Computed values

With r²SCAN+rVV10, we obtain for VLi2F6(20-1) surface (C2/m) an ionisation potential from a semi-local functional of 7.15 eV and an electron affinity (semilocal DFT) of 6.43 eV.
Calculations on the (10-13) surface of YHf2N3 (P-3m1) with r²SCAN yield an E_vac − E_F of 2.46 eV.
Calculations on HfY2CaTe6 (C2/m) with r²SCAN yield an atomic volume of 34.5 Å³/atom.
With HSE06, we obtain for Ca3SrN2F2 (P2/c) a theoretical bandgap energy of 2.88 eV.
With r²SCAN+rVV10, we obtain for In4AgCs (P4/nmm) a modulus of rigidity (G) of 10 GPa and a modulus of elasticity in tension of 27 GPa.
With r²SCAN+rVV10, we obtain for BiAg6SbS8 (P-42m) a formation energy per atom of -0.11 eV atom⁻¹.
Calculations on the (10-13) surface of Sc3Ni7B2 (P63/mmc) (no spin) with r²SCAN yield a surface energy per unit area of 2.25 J/m².
With r²SCAN, we obtain for AlY2Si2(010) surface (Immm) a surface energy per unit area of 1.19 J/m².
With r²SCAN, we obtain for NbNF (Imma) a formation energy per atom of -1.78 eV atom⁻¹.
Calculations on LiGe2As3O12(10-14) surface (R-3c) with r²SCAN+rVV10 yield an ionisation potential from a semi-local functional of 8.01 eV and an electron affinity (semilocal DFT) of 4.94 eV.
Calculations on Co2Sr3O6 (C2/m) with r²SCAN+U yield a modulus of rigidity (G) of 56 GPa and a modulus of elasticity in tension of 145 GPa.
With r²SCAN+U+rVV10, we obtain for V2TiO7(110) surface (C2/c) a surface energy per unit area of 0.89 J/m².
With HSE06, we obtain for Li2TeCl6 (P-31m) a theoretical lowest direct bandgap of 3.42 eV.
Calculations on GaLiSiO4 (Imma) with HSE06 yield a theoretical lowest direct bandgap of 6.35 eV.
Calculations on Cu3Na3As2S6 (I-43m) with HSE06 yield a magnetic moment per atom of 0.00 Bohr magnetons per atom.
With r²SCAN+rVV10, we obtain for Ba2LaN2 (R-3m) a formation energy per atom of -1.00 eV atom⁻¹.